Calculated properties

InCu₂Sn₄ [R3̄m], biaxially strained by +1% in the (112̄0) plane by GGA-PBEsol => volume 22.7 Å³/atom
GaO [Immm] by r²SCAN => volume 13.4 Å³/atom
BaCdAu2Ga [I-4m2] by HSE12 => volume 25.0 Å³/atom
Hg2GePbBi4 [I-4] by DFT-LDA => volume 35.3 Å³/atom
Ba₂SiTe₄ [P2₁/m] by SCAN+rVV10 => volume 37.3 Å³/atom
Y₂PtZn [Amm2] by GGA-PBEsol => volume 21.9 Å³/atom
OsInO4 [P21/c] by optPBE-vdW (remark: doubtful) => volume 12.3 Å³/atom
zincblende gallium(III) antimonide [F4̄3m], external pressure of 3 GPa by vdW-DF3-opt2 => volume 27.5 Å³/atom
TiVAl2 [P4/mmm] by MACE-MPA-0 (machine-learned potential) => volume 15.3 Å³/atom
AuCoP [F4̄3m] by rev-vdW-DF2 => volume 14.8 Å³/atom
scandium dioxide (ScO₂) [C2/m], uniaxially strained by -1.5% along [100] by BLYP => volume 11.1 Å³/atom
ordered SrS₀.₅Se₀.₅ [R3m] by r²SCAN => volume 29.4 Å³/atom